Computed values

When ZnPbSn2S2Se2 [No. 10] is calculated with PBEsol, the bulk modulus is 53 GPa.